{"formula": "silicon (100)-(2×1) with a single fluorine on each dimer atom", "case": "etch step (*Si)2(*SiF)Si• + CF4(g) → (*Si)2(*SiF)SiF + CF3(g) (the dangling bond taking F from CF4), A = 1.18 nm² per surface cell", "xc": "transition-state theory on HSE06-D3(BJ)//r²SCAN+rVV10 with a ωB97M-V cluster correction", "remark": "r2SCAN+rVV10 missed its lab check on barriers; semilocal DFT tends to lower or remove radicals' barriers", "log10 r (r in s⁻¹ per free site) from the gas phase at 1 Torr, 25 °C": -20.6, "log10 r (r in s⁻¹ per free site) from the gas phase at 1 Torr, 250 °C": -10.3, "log10 r (r in s⁻¹ per free site) from the gas phase at 1 Torr, 600 °C": -4.6, "base-10 logarithm of the forward rate constant in s⁻¹ at 25 °C, with the adsorbed state as the initial state": -12.5, "base-10 logarithm of the forward rate constant in s⁻¹ at 250 °C, with the adsorbed state as the initial state": -1.5}
{"formula": "geminal-silanol-terminated α-quartz SiO2(0001) (9.7 OH nm⁻²)", "case": "etch step (*O)2SiF2 + COF2(g) → (*O)SiF3 + *OCOF (COF2 breaking the Si-O back bond), 1.44 nm² slab model", "xc": "transition-state theory on HSE06-D3(BJ)//r²SCAN+rVV10 with a CCSD(T) cluster correction", "remark": "r2SCAN+rVV10 missed its lab check on barriers", "log₁₀ of the barrier-crossing rate (s⁻¹ per free site) from the gas phase at 25 °C and 1 Torr": -44.6, "log₁₀ of the barrier-crossing rate (s⁻¹ per free site) from the gas phase at 250 °C and 1 Torr": -25.6, "log₁₀ of the barrier-crossing rate (s⁻¹ per free site) from the gas phase at 600 °C and 1 Torr": -15.4, "log10 of the forward rate constant (s⁻¹) at 25 °C, starting from the adsorbed reactant": -39.0, "log10 of the forward rate constant (s⁻¹) at 250 °C, starting from the adsorbed reactant": -17.9, "log10 of the forward rate constant (s⁻¹) at 600 °C, starting from the adsorbed reactant": -6.7}